Computed values

[DFT-PBEsol] intermetallic Ti2TaFe in P4/mmm, no. 123, (1 1 0) surface plane, thickness t = 12.6 Å: surface formation energy = 2.35 J/m²